When the (10-10) LaCu3Ge2 surface (P63/mmc) (7.1 Å film) is calculated with r²SCAN, the electron work function is 3.50 eV.
When the (110) TaCoNiAl surface (F-43m) (6.3 Å film) is calculated with GGA-PBEsol, the electron work function is 4.52 eV.